DFT results

r2SCAN+D3(BJ) run on ScPdIn2 (C2/m), (110) surface, 11.2 Å film finished: WF = 3.96 eV
DFT (LDA) run on Ta4Ga2C, (100) film, about 7 Å thick (on the ordered crystal's own axes) finished: WF = 4.65 eV
DFT-r2SCAN run on TaNi₅ (Cmmm, No. 65), (100) surface, 5.4 Å thick finished: WF = 4.67 eV
DFT (LDA) run on NbIrIn (P6̄2m, No. 189), (101̄0) surface, 6.7 Å thick finished: WF = 4.36 eV